{"compound": "monoclinic Pt8SbP2", "space_group": "No. 12", "method": "LDA", "electronic density of states near the Fermi level (within about 0.4 eV) [states/eV per atom]": 0.427}
{"compound": "tetragonal Zr4NO", "space_group": "No. 109", "system": "-3% uniaxial strain along [001]", "method": "SCAN+rVV10", "remark": "doubtful: the average over energy may be far from the value at the Fermi level itself, and can even change the other way", "electronic density of states near the Fermi level (within about 0.4 eV) [states/eV per atom]": 0.469}
{"compound": "Al13P2", "space_group": "R-3m", "method": "GGA-PBEsol", "electronic density of states near the Fermi level (within about 0.4 eV) [states/eV per atom]": 0.345}
{"compound": "cubic Mo2AuSe4", "space_group": "No. 227", "method": "r2SCAN+rVV10", "remark": "not the ground state", "electronic density of states near the Fermi level (within about 0.4 eV) [states/eV per atom]": 0.415, "spin polarisation in the vicinity of the Fermi level [%]": 84.67, "maximum local spin moment [μB]": 2.197}
{"compound": "monoclinic Pd2Ge2TeSe", "space_group": "No. 4", "method": "LDA", "electronic density of states near the Fermi level (within about 0.4 eV) [states/eV per atom]": 0.319}
{"compound": "HfZr2VN4", "space_group": "C2", "system": "spins ferromagnetic", "method": "HSE", "electronic density of states near the Fermi level (within about 0.4 eV) [states/eV per atom]": 0.202, "spin polarisation in the vicinity of the Fermi level [%]": -12.02, "maximum local spin moment [μB]": 2.125}
{"compound": "tetragonal chromium monoselenide (CrSe)", "space_group": "No. 119", "method": "GGA-PBEsol", "electronic density of states near the Fermi level (within about 0.4 eV) [states/eV per atom]": 0.423, "maximum local spin moment [μB]": 3.410, "E_MCA (positive: easy axis, negative: easy plane) [meV/atom]": 0.194, "magnetocrystalline anisotropy energy density (positive for an easy axis) [MJ/m³]": 1.557, "m_L (most magnetic element) [μB]": -0.006, "experimental value": "CrSe (phase not stated): ordered moment 2.9 μB (for Cr, in the basal plane, only the component perpendicular to c; non-collinear umbrella structure, total moment is larger, neutron diffraction)"}
{"compound": "trigonal TaMo3S2Se4Te2", "space_group": "No. 156", "method": "rev-vdW-DF2", "electronic density of states near the Fermi level (within about 0.4 eV) [states/eV per atom]": 0.283}
{"compound": "monoclinic Zr4Co3NiSi4", "space_group": "No. 6", "system": "+1.5% shear strain between [010] and [001]", "method": "GGA-PBEsol", "electronic density of states near the Fermi level (within about 0.4 eV) [states/eV per atom]": 0.705, "strain energy E_s [meV/atom]": 1.274, "shear stress component [GPa]": 1.878}
{"compound": "hexagonal Ti2AgAl3", "space_group": "No. 194", "method": "SCAN", "electronic density of states near the Fermi level (within about 0.4 eV) [states/eV per atom]": 0.558, "spin polarisation in the vicinity of the Fermi level [%]": -28.26, "maximum local spin moment [μB]": 0.772}
{"compound": "D024 TiPt3", "space_group": "P63/mmc", "system": "+1% biaxial strain in the (10-10) plane", "method": "mBEEF", "electronic density of states near the Fermi level (within about 0.4 eV) [states/eV per atom]": 0.504}
{"compound": "trigonal V4Se7S", "space_group": "No. 156", "system": "spins ferromagnetic", "method": "r2SCAN+D3(BJ)", "electronic density of states near the Fermi level (within about 0.4 eV) [states/eV per atom]": 0.464, "spin polarisation in the vicinity of the Fermi level [%]": 68.47, "maximum local spin moment [μB]": 1.278}
{"compound": "orthorhombic ZrCrAs", "space_group": "No. 62", "method": "GGA-PBEsol", "electronic density of states near the Fermi level (within about 0.4 eV) [states/eV per atom]": 0.704, "G_VRH [GPa]": 86.98, "VRH Young's modulus [GPa]": 219.1, "maximum local spin moment [μB]": 1.815, "ν_VRH": 0.260, "isotropic aggregate V_P [km s⁻¹]": 5.916}
{"compound": "rhombohedral TaTi3V6W2", "space_group": "No. 160", "method": "GGA-PBEsol", "electronic density of states near the Fermi level (within about 0.4 eV) [states/eV per atom]": 1.507}
{"compound": "tetragonal Sc6Ru4CuAu", "space_group": "No. 139", "system": "+4.5% shear strain between [100] and [001]", "method": "GGA-PBEsol", "electronic density of states near the Fermi level (within about 0.4 eV) [states/eV per atom]": 0.492, "strain energy E_s [meV/atom]": 5.891, "shear stress component [GPa]": 2.515}
{"compound": "trigonal Nb2Ir3Ru3", "space_group": "No. 164", "method": "r²SCAN", "electronic density of states near the Fermi level (within about 0.4 eV) [states/eV per atom]": 0.928, "G_VRH [GPa]": 155.6, "VRH Young's modulus [GPa]": 399.8, "elastic constant C11 [GPa]": 513.6, "elastic constant C12 [GPa]": 211.5, "elastic constant C13 [GPa]": 193.7}